Simulation summary

DD-PBE0 on HSE06 geometries gives the Fe–vacancy complex (Fe_Ga–V_N) in hexagonal gallium(III) nitride (charge 0, spin 2, about Cs symmetry, nucleus: Ga with 4 N at 1.91 to 1.96 Å, 3.21 Å from the atom with the most spin, mean of 2 alike) an e²qQ/h for ⁶⁹Ga of -9.20 MHz and a Voronoi spin population of the atom of 0.006 electrons.